Simulation summary

La2MnSi3 (space group P6/mmm) by PBE -> formation energy per atom -0.63 eV/atom
Eu3Tl4Si6 (space group P-3m1) by PBE+U -> formation energy per atom 0.01 eV/atom
ZnCdGa4O8 (space group F-43m) by WC (remark: doubtful: it includes the strain energy of another functional's geometry) -> formation energy per atom -1.77 eV/atom
ScNbC2 (space group R-3m) by PBE (remark: doubtful: it includes the strain energy of another functional's geometry) -> formation energy per atom -0.69 eV/atom
NbWSe2Te2 (space group P3m1) by PBE+D3(BJ) -> formation energy per atom -0.44 eV/atom
GaBAsSb (space group P3m1) by PBE -> formation energy per atom 0.22 eV/atom
Hf5Se7Te3 (space group P3m1) by PBE+D3(BJ) -> formation energy per atom -1.18 eV/atom
GaBNSb (space group P-6m2) by LDA -> formation energy per atom 0.55 eV/atom